Crystal; Space group; System; Functional; Remark; Result
Y5Sb4S; I4/m, tetragonal; (100) surface, half a plane of YS termination above YSb; r²SCAN+rVV10; -; work function 3.28 eV
CAs2O5; P1, triclinic; -; r²SCAN+rVV10; -; "nearest neighbours (C–O) 1.22 Å; nearest neighbours (As–O) 1.78 Å"
Ga9Pt2Y3; Immm, orthorhombic; (011) surface, Ga termination above Ga and Y and, on the other side, Ga termination above Y; r2SCAN meta-GGA; -; "mean surface energy 1.15 J/m²; mean tensile surface stress averaged over directions 1.4 N/m"
BaMn3(PO4)3; Imma; (010) surface, ending in half a plane of O over half a plane of BaPO2, half a plane of O and MnO2; r2SCAN meta-GGA; -; tensile surface stress averaged over directions 1.3 N/m
Fe3Tb4B6; C2/m, monoclinic; (001) surface, half a plane of Fe termination above 2 Tb; r2SCAN meta-GGA; -; work function 3.53 eV
beta-silicon nitride; -; Mg substituting for Si next to O substituting for N (MgSi–ON); HSE06 hybrid DFT; -; "transition level above valence band (+1/0) 0.03 eV; transition level below conduction band (+1/0) 5.75 eV; transition level above valence band (0/-1) 0.55 eV; transition level below conduction band (0/-1) 5.23 eV"
CrAs; P63/mmc; (10-11) surface, ending in half a plane of Cr over As; r2SCAN meta-GGA; -; work function 4.32 eV
(TaxSb1−x)2O5 (x = 0.75); C2/c, monoclinic; disordered solid solution; r2SCAN meta-GGA; -; volume 11.9 Å³ per atom
Nb2GeSiSb2; P-4m2, tetragonal; (101) surface, half a plane of Sb termination above Ge; r2SCAN meta-GGA; -; work function 4.60 eV
Sr2NdBiO6; P21/c; (11-3) surface, ending in 3 O over O, from the bulk band edges; HSE06 hybrid DFT; 4f levels left out; electron affinity 3.44 eV
KNiPO4·H2O; Pmn21; (110) surface, ending in H over O and O, from the bulk band edges; HSE06 hybrid DFT; -; ionization energy 6.33 eV
BaSb2O6 (barium antimonate); P-31m, trigonal; Si substituting for Sb (SiSb); HSE06 hybrid DFT; -; "transition level above valence band (0/-1) 1.71 eV; transition level below conduction band (0/-1) 3.12 eV"